First-principles data

ScBN2 (space group P-6m2) by rev-vdW-DF2 => volume 11.0 Å³ per atom
WTi3O8 (space group C2/m), +1% biaxial strain in the (001) plane by PET-OMat-S (machine-learned potential) => volume 11.2 Å³ per atom
Pr2ZnTiO6 (space group Fm-3m) by PET-OMat-S (machine-learned potential) => volume 12.3 Å³ per atom
Ag3AsO3 (space group R3c), +1% biaxial strain in the (0001) plane by SevenNet-0 (machine-learned potential) => volume 14.7 Å³ per atom
ilmenite-type ZnSnO3 by GGA-PBE => volume 12.1 Å³ per atom
BaSrCa2Ti4O12 (space group I4/mmm), +1% biaxial strain in the (001) plane by GGA-PBE => volume 12.3 Å³ per atom
Pb2HfSnO6 (space group P4/m) by GGA-PBEsol => volume 13.6 Å³ per atom
PbSbAsO6 (space group P312), -2.4% biaxial strain in the (0001) plane by LDA => volume 13.0 Å³ per atom
Cd2STe (space group P63mc), P3m1 order with 50% unlike pairs by GGA-PBEsol => volume 29.4 Å³ per atom
TiCrCo4 (space group F-43m) by MACE-MPA-0 (machine-learned potential) => volume 12.2 Å³ per atom
ordered Zr0.5Ti0.5C (space group R-3m) by PET-OMAD-S (machine-learned potential) => volume 11.3 Å³ per atom
Ba2HfZrO6 (space group P4/mmm), +2.25% uniaxial strain along [001] by GGA-PBEsol => volume 14.7 Å³ per atom